DFT results

Cu₂ZnSiTe₂Se₂ in C2, #5
functional: r2SCAN+rVV10
volume per atom: 23 Å³/atom

Y4Ni2Zn3 in Cmmm
functional: DFT-r2SCAN
volume per atom: 21 Å³/atom